Calculated properties

formula; symmetry; functional; result
NiTeS; P3m1; r2SCAN+rVV10; "Ni–S nearest-neighbor distance 2.33 Å; Ni–Te nearest-neighbor distance 2.52 Å"
CInTi2 MAX phase; -; r²SCAN; "Ti–C nearest-neighbor distance 2.12 Å; Ti–In nearest-neighbor distance 3.02 Å"